Calculated properties

Compound, System, Method, Remark, O K-edge absorption threshold (taken at a cross-section of 0.25 Mb) [eV], Spectral centroid Ec of the oxygen K-edge absorption in the range 528 to 548 eV [eV], O K-edge XANES peak energy (peak 1 of 4) [eV], O K-edge absorption peak energy (2nd of 4 peaks) [eV], Photon energy at the 3rd of 4 O K-edge absorption maxima [eV], Energy of the 4th of 4 peaks in the oxygen K-edge X-ray absorption spectrum [eV]
low-density a-InGaZnO4 (ρ = 5.24 g/cm³), "O atom (neighbours Ga at 1.87 Å (which has 4 O), Zn at 1.89 Å (3 O), Zn at 2.06 Å (4 O), Zn at 2.12 Å (4 O); 3.26 Å from the defect) at an O vacancy (charge +2; the missing O was bonded to 2 Ga and 2 Zn; nearest metals Zn at 1.8 Å, Zn at 2.5 Å, Ga at 2.5 Å, Ga at 2.6 Å and Zn at 3.5 Å), convolved with a 1 eV broadening function, energies calibrated on the observed peak of ZnO", r2SCAN with a full core hole, such values missed their lab check; a learned potential made the glass; includes a lasting rearrangement of the glass, 532.18, 538.93, 534.6, 537.6, 540.0, 542.0